Ga₅P₃Sb₂ (space group R3m), under biaxial strain of +2% in the (112̄0) plane; GGA-PBEsol; cell volume per atom 24 Å³ per atom